{"compound": "(11-1)-oriented monoclinic LiMoOCl2F3 surface", "space_group": "C2/m", "method": "r2SCAN+rVV10", "surface energy [J/m²]": 0.12}
{"compound": "TiB2O5", "space_group": "Amm2", "system": "(100) surface", "method": "r2SCAN", "remark": "may be polar", "surface energy [J/m²]": 1.38}
{"compound": "(010)-oriented orthorhombic HoScMg surface", "space_group": "Pnma", "method": "PBEsol", "surface energy [J/m²]": 1.08}
{"compound": "Cs2TlAs4P3", "space_group": "Cc", "system": "(31-1) surface", "method": "r2SCAN+rVV10", "surface energy [J/m²]": 0.27}
{"compound": "In2SbAs", "space_group": "P-4m2", "system": "(113) surface", "method": "r2SCAN+rVV10", "surface energy [J/m²]": 0.68}
{"compound": "KAgTa2Si4O14", "space_group": "Pc", "system": "(11-1) surface", "method": "r2SCAN", "remark": "may be polar", "surface energy [J/m²]": 1.22}
{"compound": "Sb4Si3O12", "space_group": "C2", "system": "(001) surface", "method": "r2SCAN", "surface energy [J/m²]": 0.29}
{"compound": "(102)-oriented tetragonal CaAg4Al8Si surface", "space_group": "P4mm", "method": "r2SCAN", "surface energy [J/m²]": 1.09}
{"compound": "Sc3GaZr3O12", "space_group": "R3", "system": "(10-10) surface", "method": "r2SCAN", "surface energy [J/m²]": 1.35}
{"compound": "(122)-oriented tetragonal Pt5SeS4 surface", "space_group": "P4_2/m", "method": "r2SCAN", "remark": "may be polar", "surface energy [J/m²]": 1.10}
{"compound": "(103)-oriented tetragonal ZnSb2 surface", "space_group": "I-42d", "method": "r2SCAN+rVV10", "surface energy [J/m²]": 0.46}
{"compound": "TaB", "space_group": "I41/amd", "system": "(114) surface", "method": "r2SCAN", "surface energy [J/m²]": 3.47}
{"compound": "(001)-oriented orthorhombic CaLaCoN2 surface", "space_group": "Pnma", "method": "r2SCAN", "surface energy [J/m²]": 1.02}
{"compound": "(010)-oriented orthorhombic GdMnNi2Cu2 surface", "space_group": "Cmmm", "method": "r2SCAN", "surface energy [J/m²]": 1.74}
{"compound": "(10-10)-oriented hexagonal HfTi3 surface", "space_group": "P6_3/mmc", "method": "r2SCAN", "surface energy [J/m²]": 2.13}
{"compound": "(010)-oriented orthorhombic Al2O3 surface", "space_group": "Cmc2_1", "method": "r2SCAN", "surface energy [J/m²]": 1.37, "experiment": "Al2O3 (phase not stated): mean surface energy 0.905 J/m² (face)"}